Simulation summary

Formula	Method	Interface separation energy [J m⁻²]	Shortest nearest-neighbor distance across the interface [Å]	Interface dipole [eV]
PbFCl-type CaHBr(001) on a cubic ZnSe(110) substrate	r2SCAN+rVV10	0.229	3.39	-0.188